Calculated properties

- rhombohedral SnMgPAs (space group #160): revTPSS (remark: doubtful: it includes the strain energy of another functional's geometry) formation energy -0.23 eV per atom